Simulation summary

At the band alignment (HSE06, as a correction to r2SCAN+rVV10) level, the (120) facet of orthorhombic Cs2Zn3SnP4 (space group #72) (against: CdTe) shows a HSE06 conduction band offset relative to CdTe of 0.89 eV, a HSE06 valence band offset (hole barrier) from CdTe of -1.51 eV and a minimum band offset relative to CdTe (HSE06) of -1.51 eV.
According to band alignment (HSE06, as a correction to r2SCAN+rVV10), the (0001) facet of ε-indium sulphide (atoms: as cut, against: CdTe) has a HSE06 conduction band offset relative to CdTe of 0.56 eV, a HSE06 valence band offset (hole barrier) from CdTe of -0.66 eV and a minimum band offset relative to CdTe (HSE06) of -0.66 eV.